First-principles data

Calculations on Rh2HoP2 [I4/mmm] (temperature: 1600) with PET-OMat, by classical dynamics at 300 K yield a linear thermal expansivity at 300 K by molecular dynamics using a universal machine-learned force field of 14.6 ppm/°C.

Calculations on Ge3Sb2O9 [P63/m] with r2SCAN, without spin-orbit coupling, over all directions yield an electron band mass of 1.16 m0.

With PBEsol, we obtain for NiMgLa4 [F-43m] a calculated E_g of 0.00 eV.

Calculations on HgAl2S4 [I-42m] with r2SCAN+rVV10 yield a formation energy of -0.96 eV/atom.

Calculations on Ga4BeCuIr6 [P4mm] with r2SCAN yield a formation energy of -0.41 eV/atom.

Calculations on the (010) surface of Ta4LiB5 [Cmcm] with r2SCAN yield a surface energy per unit area of 2.64 J/m².

With r2SCAN, harmonic, we obtain for LuB2C2 [P4/mbm] a lowest zone-centre optical mode frequency calculated with r2SCAN (negative if imaginary) of 106 cm^-1, a highest optical phonon frequency at the Gamma point calculated with r2SCAN without LO/TO splitting of 1373 cm^-1, a softest cell-doubling zone-boundary phonon in r2SCAN (imaginary frequencies given as negative) of 85 cm^-1, a max. imag. phonon freq. (r2SCAN, listed as negative, 0 if none) of 0 cm^-1, a maximum phonon energy ħω_max (r²SCAN) of 1377 cm^-1 and a r²SCAN mean phonon frequency of 585 cm^-1.

With r2SCAN+rVV10, we obtain for AlAgI4 [Pnma] a G of 6 GPa and an elastic modulus (E) of 15 GPa.

With r2SCAN+rVV10, we obtain for BiAu2YLa4 [I4/mcm] a site magnetic moment (max.) of 0.08 μ_B, a net magnetization of 0.04 T, a magnitude of the spin polarisation of the Fermi-level density of states of 33 % and an energy of the lowest non-ferromagnetic order relative to the ferromagnetic state of 7 meV per magnetic atom.

With r2SCAN, we obtain for Ni20Ca3As6 [Fm-3m] a volume per atom of 13.2 Å^3/atom.

With r2SCAN, we obtain for W2HgSe2S2 [P-3m1] (elements: metals) a lowest formation energy of an A_B + B_A antisite defect pair of 9.38 eV.

With r2SCAN+U, we obtain for KCa3CeV3O13 [P-1] a ρ_calc of 3.74 g/cc and an energy relative to the most stable decomposition products of 25 meV per atom.